Computed values

Al2AsP (P-4m2)
functional: DFT (r2SCAN)
energy of mixing from AlAs and AlP in the F-43m structure: 7.076 meV/atom